DFT results

According to rVV10, V2Pb2Te5 (P-3m1) has a density of states within about 0.2 eV of the Fermi energy of 0.761 states/eV per atom, a spin polarization near the Fermi level of 91.33 % and a largest local magnetic moment (spin contribution) of 2.084 Bohr magnetons.
At the r²SCAN level, hcp Zr shows a density of states within about 0.2 eV of the Fermi energy of 0.844 states/eV per atom and a Fermi velocity averaged over the Fermi surface of 3.419 10⁵ m/s.
According to LDA, Pt5Ca (P6/mmm) (biaxially strained by +2% in the (11-20) plane) has a density of states within about 0.2 eV of the Fermi energy of 0.612 states/eV per atom.
According to PBEsol, LiLaAg2 (P4/mmm) (-0.8% uniaxial strain along [110]) has a density of states within about 0.2 eV of the Fermi energy of 0.639 states/eV per atom and a Fermi velocity averaged over the Fermi surface of 5.242 10⁵ m/s.